DFT results

## Na2LiTaO4 in Cm
BLYP results
remark: doubtful: the cell and its end members may not have kept one structure
enthalpy of mixing ΔH<sub>mix</sub> from the C2/m end members Li<sub>3</sub>TaO<sub>4</sub> and Na<sub>3</sub>TaO<sub>4</sub>: 17.46 meV per atom